Q³ α-cristobalite SiO2(101) surface (4.9 SiOH nm⁻²), band of the antisymmetric Al-C stretch of CH3 bonded to two Al (mixed with the symmetric Al-C stretch of CH3 bonded to Al; one mode per cell) at the reacting site after the step O-SiMe3* + Al2Me6 → O-Al2Me5* + SiMe4 (earlier: SiMe3(NMe2) binds at O-H and loses NMe2 as HNMe2), A_cell = 1.6 nm² by rev-vdW-DF2 (remark: the product may have lower forms) => mean length of the stretching bonds 2.041 Å
amorphous InGaZnO4 with 6.9 OH per nm², band of the Ga-O stretch of O bonded to Ga and Si (one mode per cell) at the reacting site after the step O-SiH2(NHtBu)* + H2O → O-SiH2(OH)* + tBuNH2 (earlier: SiH2(NHtBu)2 binds at O-H and loses NHtBu as tBuNH2), 1.2 nm² cell by rev-vdW-DF2 (remark: one small patch, and a learned potential made the glass; the product may have lower forms) => mean length of the stretching bonds 1.815 Å
H/Si(111) (H-capped everywhere but the reacting site), band of the antisymmetric Si-H stretch of SiH3 bonded to Si (one mode per cell) at the reacting site after the step Si2H6(g) → Si2H5* + H* (at two neighbouring top atoms (bare Si and bare Si)), A_cell = 1.2 nm² by r²SCAN+rVV10 (remark: the product may have lower forms) => mean length of the stretching bonds 1.484 Å, Cartesian force constant between the bond's two atoms (along the bond) 16.8 eV/Å²
monoclinic HfO2(001) after amination, bearing bridging NH2 at 3.8 nm⁻² and bridging OH at 3.8 nm⁻², band of the symmetric Si-C stretch of CH3 bonded to Si (one mode per cell) at the reacting site after the step N-H* + SiMe3(NMe2) → N-SiMe3* + HNMe2, A_cell = 1.1 nm² by DFT (PBEsol) (remark: the product may have lower forms) => mean length of the stretching bonds 1.876 Å
ruthenium(0001) carrying a quarter monolayer of oxygen in hcp hollows, (2×2), band of the antisymmetric C-H stretch of CH3 bonded to N (the higher in wavenumber of 2 such; one mode per cell) at the reacting site after the step SiMe3(NMe2) → SiMe3* + NMe2*, A_cell = 1.0 nm² by r²SCAN+rVV10 (remark: the product may have lower forms) => mean length of the stretching bonds 1.092 Å, Cartesian force constant between the bond's two atoms (along the bond) 29.8 eV/Å²
Ge(001)-(2×1) slab with the remaining surface sites passivated by chlorine, band of the symmetric Si-H stretch of SiH3 bonded to Ge (one mode per cell) at the reacting site after the step SiH4(g) → SiH3* + H* (at the two atoms of one dimer (bare Ge and bare Ge)), A_cell = 2.6 nm² by DFT (PBEsol) (remark: the product may have lower forms) => mean length of the stretching bonds 1.495 Å
bare Ir(111), band of the Ir-C stretch of CH3 bonded to Al and Ir (one mode per cell) at the reacting site before the step Cl* + AlMe2* → AlMe2Cl (earlier: AlMe2Cl monomer dissociates at its bond to Cl), 1.0 nm² cell by rev-vdW-DF2 => mean length of the stretching bonds 2.172 Å
pristine Au(111), band of the antisymmetric C-H stretch of CH3 bonded to N (4 modes per cell) at the reacting site after the step SiMe3(NMe2) → SiMe3* + NMe2*, A_cell = 1.2 nm² by r²SCAN+rVV10 (remark: the real surface's full reconstruction is left out; the product may have lower forms) => mean length of the stretching bonds 1.099 Å, Cartesian force constant between the bond's two atoms (along the bond) 27.7 eV/Å²
β-Si3N4(0001) functionalized with NH2 at 6.0/nm² and NH at 6.0/nm², band of the N-C stretch of CH2 bonded to C and N (mixed with the rock of CH3 bonded to C; C-C stretch of CH3 bonded to C; one mode per cell) at the reacting site after the step N-Hf(NH2)(NEtMe)2* + NH3 → N-Hf(NH2)2(NEtMe)* + HNEtMe (earlier: Hf(NEtMe)4 binds at N-H and loses NEtMe as HNEtMe, then NH3 replaces the grafted group's NEtMe with NH2, releasing HNEtMe), A_cell = 1.5 nm² by r²SCAN+rVV10 (remark: the product may have lower forms) => mean length of the stretching bonds 1.452 Å, Cartesian force constant between the bond's two atoms (along the bond) 18.8 eV/Å², share of the named motion in the band 20 %
pristine Cu(110), band of the symmetric Cu-N stretch of N bonded to two C and two Cu (mixed with the motion of the slab's own bonds; one mode per cell) at the reacting site after the step SiMe3(NMe2) → SiMe3* + NMe2*, A_cell = 1.1 nm² by rev-vdW-DF2 (remark: the product may have lower forms) => mean length of the stretching bonds 1.984 Å
bare Mo(110), band of the C-C stretch of CH3 bonded to C (mixed with the C-C stretch of C bonded to three C and Ru; the lower in wavenumber of 2 such; one mode per cell) at the reacting site after the step Ru(dmbd)(CO)3 → Ru(dmbd)(CO)2* + CO* (dmbd = 2,3-dimethylbutadiene), 1.1 nm² cell by r²SCAN+rVV10 (remark: the product may have lower forms) => mean length of the stretching bonds 1.499 Å, Cartesian force constant between the bond's two atoms (along the bond) 20.4 eV/Å², share of the named motion in the band 42 %
hydroxylated α-Al2O3(0001) surface with 15.3 bridging OH groups per nm², band of the Al-O stretch of O bonded to two Al and Hf (mixed with the Hf-O stretch of O bonded to two Al and Hf; one mode per cell) at the reacting site before the step O-H* + O-Hf(OH)3* → (O)2Hf(OH)2* + H2O (earlier: HfCl4 binds at O-H and loses Cl as HCl, then H2O replaces the grafted group's Cl with OH, releasing HCl (three times)), A_cell = 1.4 nm² by DFT (PBEsol) => mean length of the stretching bonds 1.809 Å